Calculated properties

At the HSE06 level, a neutral As interstitial in In6PAs2Sb3 [Cm] (24-atom cell) (remark: doubtful: the moment doesn't fit the electron count, so bands are partly filled on this k-mesh) shows a calculated energy of the lowest unoccupied state relative to the highest occupied state of 0.000 eV, a cell spin magnetic moment of 0.500 μB and a largest on-site spin moment of 0.234 μB. According to r2SCAN, Ba3InO (barium indium oxide) [Pm-3m] has a formation energy of -1.40 eV atom⁻¹. According to HSEsol, Cl on the I site in CsH2I [Pmmn] (1-in-8 replacement) has a calculated max. energy gap near EF of 5.309 eV and a calculated energy of the lowest unoccupied state relative to the highest occupied state of 5.309 eV. At the r2SCAN level, the (001) surface of GaVO4 [C2/m] (12.4 Å film) shows an ionization potential (IP) of 7.24 eV. According to r2SCAN, Ga substituting for Ni in delta-Al3Ni2 [P-3m1] (1 in 12) has a DOS near EF (about ±0.4 eV) of 0.226 states/eV per atom. At the r²SCAN+D3(BJ) level, Sc on the Sr site in SrCu2O3 (strontium copper oxide) [Cmmm] (1-in-9 replacement) shows a DOS near EF (about ±0.4 eV) of 0.311 states/eV per atom. According to r2SCAN, N on the Te site in A15 Nb3Te (1-in-8 replacement) has an a of 5.253 Å, an average distance from the dopant site to its 12 nearest neighbors of 3.004 Å and an atomic volume change ΔΩ/Ω0 of -0.884 %. According to LDA, Cl substituting for O (site 3 of 3) in Ru2O5 [C2/c] (1 in 20) (remark: doubtful: it includes the strain energy of another functional's geometry) has a substitution energy E_sub of 2.55 eV. According to optB88-vdW, In2Al3GaP4As2 [C2] (remark: doubtful: it includes the strain energy of another functional's geometry) has a formation energy of -0.46 eV atom⁻¹. At the PBEsol level, a (110)-oriented surface of intermetallic Ti5WMn4 [P4/mmm] (d_slab = 6.3 Å) shows an E_vac − EF of 4.66 eV. According to vdW-DF-cx, a (010)-oriented surface of Sr2ZnNBi [P21/m] (d_slab = 8.4 Å) has an ionization potential (IP) of 3.04 eV. At the LDA level, intermetallic YU3Bi4 [Pm-3m] shows a net magnetic moment μ of 0.98 μB per atom. At the r2SCAN level, the neutral P self-interstitial in TaNbMo5P7 (tantalum niobium molybdenum phosphide) [P3m1] (supercell of 42 atoms) shows a largest displacement magnitude among host-lattice atoms of 0.951 Å. According to r2SCAN, a (11-20)-oriented surface of InGa4As3Sb2 [R3m] (d_slab = 6.3 Å) has an average nearest-neighbour interatomic distance of 2.522 Å, a separation of the film's two opposite outermost atomic planes of 4.890 Å and a smallest interatomic separation of 2.422 Å. At the TASK level, CsTl3K4S4 [Pm] shows an effective mass of electrons of 0.75 m₀. At the HSE06 level, a (110)-oriented surface of Fr2Te3 (francium telluride) [Cmc21] (d_slab = 13.9 Å) shows a calculated Eg^dir of 1.581 eV. At the rev-vdW-DF2 level, a neutral Pt vacancy (12-fold site) in YPt3P [Pm] (30-atom cell) shows a DOS near EF (about ±0.4 eV) of 0.503 states/eV per atom. According to LDA, a thin (10-10)-oriented layer of intermetallic Zr2CoGa3 (film thickness ~9 Å, plane indexed on the ordered lattice, Sn replacing the outermost Ga atoms) has an E_vac − EF of 4.07 eV. According to HSE06, the (010) surface of Co2Pd6Ni [Fmmm] (11.1 Å film) (remark: doubtful: it includes the strain energy of another functional's geometry) has a surface energy of 1.14 J m⁻². At the LDA level, intermetallic Ca2Cu2Ga [Immm] shows a volume per atom of 19.1 Å³ per atom. According to r2SCAN, a neutral Al-site vacancy in Gd3AlO6 (gadolinium aluminum oxide) [Cmc21] (supercell of 40 atoms) has a cell spin magnetic moment of 83 μB and a largest on-site spin moment of 6.742 μB. At the r²SCAN+D3(BJ) level, ZrTa2 [P63/mmc] shows a DOS near EF (about ±0.4 eV) of 1.418 states/eV per atom. At the r2SCAN level, a neutral Al-site vacancy in intermetallic ScAl2 [Cmmm] (Al-rich case, periodic cell with 72 atoms) (remark: doubtful) shows a ΔEf of 1.57 eV. At the r2SCAN level, AuRhO2 (gold rhodium oxide) [P63/mmc] (remark: doubtful: two programs disagree under PBEsol) shows a formation energy of -0.66 eV atom⁻¹.